Calculated properties

compound	space group	functional	colour CIELAB (L*)	colour CIELAB (a*)	colour CIELAB (b*)	colour CIELAB (C*)
orthorhombic Ga3SnZn2	#63	r²SCAN	95	0.00	0.00	1
hexagonal Ce7Ni3	#186	r²SCAN	81	2	-1	2
orthorhombic Rh6Sn6Sr	#71	r²SCAN	75	3	3	4
Ti3SnC	Cmcm	r²SCAN	74	-3	0.00	3
pyrite-type PdS2	-	r²SCAN	61	-5	-8	10
tetragonal Fe4InIr2Si	#115	r²SCAN	79	1	7	7
orthorhombic Ca2GeN	#63	r²SCAN	75	-3	12	13
orthorhombic Ba4Ir3O10	#64	r²SCAN	42	-7	-8	11
trigonal LaTe3Y2	#164	r²SCAN+rVV10	56	17	28	33
tetragonal CMn6NSn2	#123	r²SCAN	74	1	4	4
trigonal Ga2MgSc3	#164	r²SCAN	80	0.00	1	1
Ag3O4	P21/c	r²SCAN	69	2	-8	8
trigonal CaGe2MgNi2	#164	r²SCAN	74	4	15	16
monoclinic CCl8Sc5	#12	r²SCAN	57	-19	22	29
orthorhombic Pt5Zr	#65	r²SCAN	81	-2	2	3
BaPdAuGaSn	P4/nmm	r²SCAN	82	2	12	12
rhombohedral CaGa4Ir2Ni	#166	r²SCAN	79	2	9	9
orthorhombic LaRh2Si	#63	r²SCAN	77	0.00	1	1
tetragonal AuNNbTi2	#123	r²SCAN	80	0.00	3	3
tetragonal MgNNi2Pd	#123	r²SCAN	73	4	2	4
tetragonal BaPtSn2Zn	#129	r²SCAN	75	3	3	4
hexagonal RhZn15	#187	r²SCAN	85	0.00	-3	3
orthorhombic NPTi3	#63	r²SCAN	79	0.00	6	6
orthorhombic IrNb14W	#65	r²SCAN	82	0.00	3	3